Simulation summary

| crystal | symmetry | system | theory | remark | result |
|---|---|---|---|---|---|
| interstitial oxygen near the interface between amorphous Al<sub>2</sub>O<sub>3</sub> and the underlying amorphous InGaZn<sub>4</sub>O<sub>7</sub> | - | within amorphous Al<sub>2</sub>O<sub>3</sub>, 0.3 Å off interface 2, attached to 3 Al in charge state q = 0, to 3 Al in charge state q = -2 | hybrid DFT (HSE06) | one site in one model; a metastable level; the defect moves or rebonds away from this site; not converged with the cell's size; this method missed its lab check | energy of the vertical -1 → -2 charge transition level measured from the valence band edge of amorphous InGaZn<sub>4</sub>O<sub>7</sub> 3.17 eV; E<sub>relax</sub> after vertical transition (-1 → -2) 1.76 eV; configuration coordinate displacement ΔQ for the -1/-2 transition 3.7 amu^½ Å |
| TiN | Fm-3m | Re diffusing interstitially | PBEsol on r2SCAN geometries | not checked against measurements | migration barrier in all three dimensions 1.35 eV; solution energy at the highest saddle point, relative to bulk Re 12.43 eV |
| reaction SiH<sub>2</sub>Cl<sub>2</sub>* → SiH<sub>2</sub>Cl* + Cl* on Si-terminated CoSi<sub>2</sub>(111) precovered with 9.0 Cl per nm² | - | slab cell with a surface area of 1.12 nm² | RPBE//rev-vdW-DF2 | the surface itself rearranges; the layer rearranges into a higher form than its reference, and a lower one may exist; the barrier may be too high, as the path starts above the reactants' lowest state; may include a further rebuilding of the surface | E<sub>a</sub>,rev (from separately adsorbed products) 1.98 eV |
| 2H-phase MoS<sub>2</sub> (P63/mmc) with 3.12% Nb-for-Mo substitution (dopant concentration 5.8×10²⁰ cm⁻³) | - | bulk layered host at its undoped r2SCAN+rVV10 lattice constants, regularly spaced neutral dopants, without spin-orbit effects | TASK on r2SCAN+rVV10 geometries | the same calculation in HSE06 missed its lab check; the band edge that is followed isn't the host's outermost in this method | computed change in E<sub>g</sub> with doping (host-like valence edge to host-like conduction edge) -0.043 eV |
| Ni at the Σ5 (001) twist grain boundary in fcc Cu | - | Γ = 1/0.64 atoms/nm² | RPBE | the same calculation in r2SCAN missed its lab check | ΔE<sub>seg</sub> for the most stable segregation site, bulk Cu substitutional reference (negative = attractive) 0.01 eV |
| amorphous In-Ga-Zn-O (In:Ga:Zn = 1:4:1) | - | O atom (bonded to 1 Ga and 2 Zn; 3.30 Å from the defect) at an O vacancy holding one H (charge +1; as H on metal; the missing O was bonded to 3 Ga and 1 Zn; nearest metals Ga at 1.8 Å, Ga at 2.0 Å, Ga at 2.4 Å, Zn at 2.6 Å and Ga at 3.6 Å) | DFT (r2SCAN) | such values missed their lab check; a learned potential made the glass | ¹⁷O quadrupolar coupling constant C_Q 4.51 MHz; quadrupolar asymmetry 0.51 |
| zinc-blende GaP | - | Pt at the Ga position, spin magnetic moments of 2 and 3 μB in charge states +1 and 0, respectively | hybrid DFT (HSE06) | the spin is unsure | (0/1+) defect level above the top of the valence band 0.30 eV; (0/1+) defect level below the bottom of the conduction band 1.96 eV |
| monoclinic HfO<sub>2</sub> | P2<sub>1</sub>/c | complex of Ca at the Hf position and H at an interstitial site, charge -1, atom: Ca with 1 H at 2.17 Å and 7 O at 2.24 to 2.37 Å, part of the defect | HSE06 ΔSCF on r2SCAN geometries | such values missed their lab check, which had only other elements | Ca 2p core-level shift with respect to Ca_Hf in the -2 charge state 0.44 eV |
| amorphous Ga-Zn oxide (Ga:Zn = 1:2) | - | O atom (neighbours Ga at 1.88 Å (which has 5 O), Zn at 1.97 Å (4 O), Zn at 1.98 Å (3 O), Zn at 1.98 Å (3 O); 2.61 Å from the defect) at an O vacancy (charge 0; the missing O was bonded to 1 Ga and 2 Zn; nearest metals Ga at 1.5 Å, Zn at 1.5 Å, Zn at 2.1 Å, Ga at 3.2 Å and Zn at 3.4 Å) | DFT (r2SCAN) | not checked against measurements; a learned potential made the glass; with the core hole its sign may differ | O 1s BE shift (initial state only) vs. mean O BE of the defect-free film 0.06 eV; ΔE<sub>B</sub>(O 1s, initial state) with respect to the same site in the defect-free cell 0.37 eV |
| bimolecular gas-phase exchange SnHCl<sub>3</sub> + BH<sub>3</sub> → SnH<sub>2</sub>Cl<sub>2</sub> + BH<sub>2</sub>Cl | - | - | CCSD(T)//ωB97X-D3(BJ) | not checked against measurements | Δ<sub>r</sub>H(298 K) -17.8 kJ/mol |
| GeSe in the amorphous state | - | reaction Ge-Ge + H2 → Ge-H + H-Ge of one molecule with one Ge-Ge bond, at one representative 2.72 Å bond, attacked Ge coordinated to 2 Se and 1 Ge, leaving Ge coordinated to 2 Se and 2 Ge at 114°, 115° and 127° to that bond | r2SCAN+rVV10 | this method missed its lab check on reaction energies; a learned potential made the glass | free energy change of the reaction at 25 °C with every gaseous species at 1 bar 0.94 eV; free energy change of the reaction at 400 °C with every gaseous species at 1 bar 1.44 eV; free energy change of the reaction at 900 °C with every gaseous species at 1 bar 2.10 eV |
| amorphous InGaZnO<sub>4</sub> with 6.9 OH/nm² | - | band of the Si-C stretch of CH3 bonded to Si (mixed with the rock of CH3 bonded to Si; 2 modes per cell) at the reacting site after the step O-H* + O-SiMe2(NMe2)* → (O)2SiMe2* + HNMe2 (earlier: SiMe2(NMe2)2 binds at O-H and loses NMe2 as HNMe2), 1.2 nm² per periodic cell | DFT (PBEsol) | such values missed their lab check in r2SCAN+rVV10; one small patch, and a learned potential made the glass; the product may have lower forms | harmonic vibrational frequency (intensity-weighted average) 646 cm-1 |
| monoclinic Ga<sub>2</sub>O<sub>3</sub> | - | complex of Cl at the O position and S at the O position, charge +1, on the O site with 3 Ga at 1.84 to 1.94 Å, atom: S with 3 Ga at 2.18 to 2.29 Å and 2 O at 2.81 Å, part of the defect | HSE06 ΔSCF on r2SCAN geometries | such values missed their lab check, which had only other elements | S 2p core-level shift with respect to S_O in the 0 charge state 0.38 eV |
| 2H-MoS<sub>2</sub> | - | complex of O at the S position and Se at the S position, 2H polytype, at the measured lattice, charge 0, atom: Mo with 1 O at 2.06 Å, 4 S at 2.39 to 2.41 Å and 1 Se at 2.52 Å, 2.1 Å from the defect | HSE06 ΔSCF on r2SCAN geometries | such values missed their lab check, which had only other elements | Mo 3d BE shift vs. pristine crystal 0.18 eV |
| gaseous MoOCl4 | - | name: tetrachlorooxomolybdenum | binary-encounter-Bethe (BEB) theory on G0W0 levels//ωB97X-D3(BJ) | not checked against measurements | maximum of the total ionization cross section σ<sub>ion</sub>(E) for electron collisions 19.2 Å²; electron impact energy at maximum σ<sub>ion</sub> 72 eV |
| In-Zn-O in the amorphous phase (In:Zn at. ratio 2:1) | - | In atom (with a share of the trapped electrons; neighbours O at 2.08, 2.10, 2.17 and 2.27 Å; nearest metal In at 2.77 Å; 3.09 Å from the defect) at interstitial H (charge -1; as a hydroxyl; nearest metals Zn at 2.4 Å, Zn at 2.5 Å, In at 2.7 Å, In at 2.8 Å and In at 3.0 Å) | LAK ΔSCF on r2SCAN geometries | not checked against measurements; a learned potential made the glass; metals trap two of the electrons, and in HSE06 such forms are almost never as stable as charge +1; includes a lasting rearrangement of the glass; without the cell's charged background, about 0.2 eV higher per unit of positive charge | ΔBE(In 3d) relative to the In mean in the defect-free film -0.41 eV |